Computed values

compound	case	method	remark	result
H-passivated Si(110) (one H per top-layer Si)	recoil ejection of H from the surface, kicked atom H, the highest in the slab, with 1 H-Si bond to the surface, launched at 25° to the outward surface normal, azimuth random among open directions, cell area 1.25 nm², 0 K	r2SCAN molecular dynamics	not checked against measurements	estimated final outward KE of ejected H following a recoil of 3.763 eV 0.00 eV; estimated final outward KE of ejected H following a recoil of 3.97 eV 0.12 eV; estimated final outward KE of ejected H following a recoil of 4.28 eV 0.33 eV; estimated final outward KE of ejected H following a recoil of 5.724 eV 1.51 eV
initially clean Ge(100)-p(2×2) (asymmetric dimers) with 4.7 HCl/nm² added	recoil ejection of H from the surface, H knocked outward at 0° to the surface normal, starting 0.50 Å below the highest atom, 1 H-Ge bond to the substrate, 1.28 nm² supercell at 0 K	r2SCAN molecular dynamics	not checked against measurements	estimated final outward KE of ejected H following a recoil of 3.377 eV 0.08 eV; estimated final outward KE of ejected H following a recoil of 4.85 eV 1.58 eV